Crystal	Symmetry	System	Theory	Remark	Residual resistivity of one spin channel alone (spin parallel to the starting moments) [μΩ cm]	Residual resistivity of one spin channel alone (spin antiparallel to the starting moments) [μΩ cm]
titanium trialuminide (Al₃Ti)	I4/mmm	anti-site disordering, D0_22 structure, long-range order parameter S = 0.89 (S = 1 fully ordered, S = 0 random), ferromagnetic initial moments, static lattice, direction-averaged	PBEsol + Kubo-Greenwood	not checked against measurements; relaxed without spin	210	210